First-principles data

orthorhombic Br5 Fr1 Rb4 (No. 71) by r2SCAN+rVV10 → E_f -2.0 eV per atom
Ca3Ce2ThAs6 (C2/m) by r2SCAN+rVV10 → valence-band separation Ev1 − Ev2 0.00 eV
monoclinic O13 P3 Sn3 (No. 11) by r2SCAN → unscreened plasma frequency 1.62 eV, RMS Fermi velocity 4.23 ×10⁵ m/s, interconnect figure of merit ρλ 78.9 ×10⁻¹⁶ Ω m², min. plasma freq. 0.23 eV, plasma frequency along the direction where it is highest 2.76 eV, ρ × λ (best axis) 27.2 ×10⁻¹⁶ Ω m²
Ru2RhAl3 (P4/mmm) by r2SCAN → E_f -0.9 eV per atom
tetragonal Co1 Ni5 Zn4 (No. 123) by r2SCAN → bulk resistivity times mean free path along the axis where the product is largest 11.0 ×10⁻¹⁶ Ω m², transport spin polarization Pt 53 %
monoclinic As2 O8 Sr1 V1 (No. 12) by r2SCAN+U → B/G ratio 1.42, longitudinal sound velocity 5.42 km s⁻¹, shear wave velocity 3.27 km s⁻¹, average acoustic velocity 3.62 km s⁻¹, Debye temperature 452 K, κ_min 1.2 W/(m K)
tetragonal Fe2 Mn1 (No. 141) by r2SCAN → width of the energy range where the principal components of Re ε differ in sign 0.00 eV, absorptive part ε2 of the interband dielectric function averaged from 800 to 2500 nm 61
tetragonal Al5 Au1 Ni4 (No. 123) by r2SCAN → electronic DOS at the Fermi energy 0.34 per eV per atom
SrFeO3 (P21/m) by r2SCAN+U → cell volume per atom 15 Å³ per atom
tetragonal Ge2 Pd7 Zr1 (No. 139) by r2SCAN → ε″ (interband, 0.5 eV) 21, ε″ (interband, 0.75 eV) 21, ε″ (interband, 1 eV) 15, ε″ (interband, 1.25 eV) 19, ε″ (interband, 1.5 eV) 25, ε″ (interband, 2 eV) 36
trigonal dihafnium nitride (No. 164) by r2SCAN → magnitude of CQ(N) 0.181 MHz, N NQR frequency ν_NQR (highest line) 0.136 MHz
rhombohedral Ag17 Sr2 (No. 166) by r2SCAN → unscreened plasma frequency 4.88 eV, RMS Fermi velocity 8.15 ×10⁵ m/s, interconnect figure of merit ρλ 17.9 ×10⁻¹⁶ Ω m², min. plasma freq. 4.69 eV, plasma frequency along the direction where it is highest 5.24 eV, ρ × λ (best axis) 16.6 ×10⁻¹⁶ Ω m²
rhombohedral O6 Pb1 Ra2 Th1 (No. 148) by r2SCAN → energy above the convex hull 8 meV per atom, atomisation energy per atom 5.61 eV per atom, ρ 9.32 g/cc, E_form (SOC) -2.711 eV per atom
tetragonal C1 La2 Sb2 Sc2 (No. 139) by r2SCAN → per-atom electron population of the occupied Sb(5s) states 1.5, occupied Sb 5s band centre relative to EF -9.76 eV, per-atom electron population of the occupied Sb(5p) states 3.8, occupied Sb 5p band centre relative to EF -3.01 eV
orthorhombic As1 Ni1 Ti1 (No. 62) by r2SCAN → ε″ (interband, 0.5 eV) 48, ε″ (interband, 0.75 eV) 22, ε″ (interband, 1 eV) 28, ε″ (interband, 1.25 eV) 29, ε″ (interband, 1.5 eV) 23, ε″ (interband, 2 eV) 23
cubic Gd3 In5 O12 (No. 230) by r2SCAN → minimum In–O interatomic distance 2.04 Å, minimum Gd–O interatomic distance 2.45 Å